Crystal, Symmetry, Functional, Result
C15H15N5O2, #2, r2SCAN+rVV10, "electrons per atom (filled shells, N 2p) 3.4; band centre from the valence band top (filled shells, N 2p) -5.11 eV"
Mg3Al, #194, DFT-r2SCAN, "electrons per atom (filled shells, Al 3p) 3.5; band centre from the Fermi level (filled shells, Al 3p) -2.61 eV"
YTiN2, #166, DFT-r2SCAN, "electrons per atom (filled shells, Y 4d) 1.6; band centre from the Fermi level (filled shells, Y 4d) -3.94 eV; electrons per atom (filled shells, Ti 3d) 2.3; band centre from the Fermi level (filled shells, Ti 3d) -3.70 eV; electrons per atom (filled shells, N 2p) 4.2; band centre from the Fermi level (filled shells, N 2p) -4.32 eV"
Y3Al4Ge2, #12, DFT-r2SCAN, "electrons per atom (filled shells, Y 4d) 2.2; band centre from the Fermi level (filled shells, Y 4d) -2.13 eV; electrons per atom (filled shells, Al 3p) 2.3; band centre from the Fermi level (filled shells, Al 3p) -3.15 eV; electrons per atom (filled shells, Ge 4s) 1.2; band centre from the Fermi level (filled shells, Ge 4s) -9.70 eV"
V4GaSiC2, #187, DFT-r2SCAN, "electrons per atom (filled shells, Si 3p) 2.9; band centre from the Fermi level (filled shells, Si 3p) -4.08 eV; electrons per atom (filled shells, C 2p) 3.3; band centre from the Fermi level (filled shells, C 2p) -4.66 eV"
La5Mg2Sn, #139, DFT-r2SCAN, "electrons per atom (filled shells, La 5d) 2.5; band centre from the Fermi level (filled shells, La 5d) -1.12 eV; electrons per atom (filled shells, La 4f) 0.1; band centre from the Fermi level (filled shells, La 4f) -0.72 eV; electrons per atom (filled shells, Sn 5s) 1.4; band centre from the Fermi level (filled shells, Sn 5s) -6.98 eV"
NiPd3Zn12, P4/mmm, DFT-r2SCAN, "electrons per atom (filled shells, Ni 3d) 9.1; band centre from the Fermi level (filled shells, Ni 3d) -1.80 eV; electrons per atom (filled shells, Pd 4d) 9.6; band centre from the Fermi level (filled shells, Pd 4d) -3.61 eV; electrons per atom (filled shells, Zn 3d) 10; band centre from the Fermi level (filled shells, Zn 3d) -7.82 eV"
RbNaGeO3, #33, DFT-r2SCAN, "electrons per atom (filled shells, O 2p) 5.1; band centre from the valence band top (filled shells, O 2p) -1.67 eV"